1. interstitial C near the interface of SiO2 on 4H-SiC(1-100), 5.1 Å into the amorphous SiO2 from interface 2, bonded to 1 O + 1 Si at charge +2, bonded to 1 O + 2 Si at charge -2: HSE06 (remark: one site in one model; a metastable level; includes a wider rearrangement of the stack; this method missed its lab check; includes rebonding) vertical level above valence band of 4H-SiC (charge +1 to 0) 2.86 eV, relaxation energy after the vertical transition (charge +1 to 0) 1.77 eV, mass-weighted displacement ΔQ between the charge states (+1/0) 22.0 amu^½ Å